At the rev-vdW-DF2 level, CHC adsorbed on CO-precovered Ru(0001) with 7.9 CO per nm² (lateral cell area: 1.02 nm²) shows a shortest interfacial C–Ru bond, adsorbate C to surface Ru of 1.99 Å, a C–C bond length in the adsorbate of 1.39 Å and an internal C-H bond length of the adsorbate of 1.10 Å.

At the HSE06 on r2SCAN geometries level, an extra Al atom in fluorosilicate glass (SiOF) with 7% F (Fermi level at mid-gap) (remark: not checked against measurements; the glass is a bond-switching model) shows an energetically favored charge state of 1 e.

According to r2SCAN ΔSCF on r2SCAN+rVV10 geometries, an O atom (bonded to C, and to Mo of the surface) of intact adsorbed benzaldehyde on clean Mo(110) (0.89 nm⁻² coverage) (remark: its lab check passed, but had no case like this) has a binding energy of the O 1s photoemission line (zero at the Fermi level, calibrated using one measured line) of 530.93 eV.

At the r2SCAN+rVV10 level, an R-type BN homobilayer with Ab Bc stacking (out-of-plane pressure of 4 GPa, stacking labeled bottom to top, anions in uppercase) (remark: not checked against measurements) shows a calculated bandgap of 5.01 eV.